{"formula": "MnFeCuGe₂", "sg": "#51", "xc": "DFT-r2SCAN", "EFG V_zz (Cu) [×10²¹ V/m²]": 2.83, "EFG asymmetry parameter η at the Cu site": 0.03, "magnitude of C_Q(Cu) [MHz]": 15.1, "maximum copper nuclear quadrupole resonance (NQR) frequency [MHz]": 7.54}
{"formula": "Rh₁₀As₄P", "sg": "#166", "xc": "DFT-r2SCAN", "optical dielectric constant (real part, 633 nm)": 1.2, "optical dielectric constant (imaginary part, 633 nm)": 16}
{"formula": "AuSb2As", "sg": "Cm", "xc": "DFT-HSE06", "computed E_gap [eV]": 0.00}
{"formula": "Ba6As2I3Cl", "sg": "C2/m", "xc": "r²SCAN+rVV10", "computed E_gap [eV]": 0.00}
{"formula": "Ni₃Te₄", "sg": "#166", "xc": "DFT-HSE06", "computed energy gap including spin-orbit interaction [eV]": 0.00}
{"formula": "Y₈Bi₃AsTe₄", "sg": "#166", "xc": "r²SCAN+rVV10", "NN Y–As separation [angstrom]": 2.92, "NN Y–Bi separation [angstrom]": 3.07, "NN Y–Te separation [angstrom]": 3.09}
{"formula": "dittmarite-type KMnPO₄·H₂O", "xc": "r²SCAN+U", "volume per atom [Å^3/atom]": 11.5}
{"formula": "BiNiIn2O6", "sg": "R3", "xc": "r²SCAN+U", "saturation magnetisation μ_0M_s [T]": 0.10, "P(E_F) [%]": -72}
{"formula": "CmBr₂F", "sg": "#160", "xc": "r²SCAN+rVV10", "total moment μ_tot [μB per formula unit]": 7, "saturation magnetisation μ_0M_s [T]": 0.81}
{"formula": "TlPmGeBr6", "sg": "P312", "xc": "r²SCAN+rVV10", "heat of formation [eV per atom]": -1.33}
{"formula": "Ca2ScPt4Ga3", "sg": "P-4m2", "xc": "DFT-r2SCAN", "N(E_F) with SOC [per eV per atom]": 0.40}
{"formula": "Co₃Ni₂Ir₂", "sg": "#12", "xc": "DFT-r2SCAN", "Drude plasma energy ħΩ_p [eV]": 4.39, "rms electron group velocity at E_F [×10⁵ m/s]": 3.50, "ρ·λ [×10⁻¹⁶ Ω m²]": 10.9, "minimum plasma frequency [eV]": 4.06, "ω_p,max [eV]": 4.56, "best-axis ρλ [×10⁻¹⁶ Ω m²]": 9.59}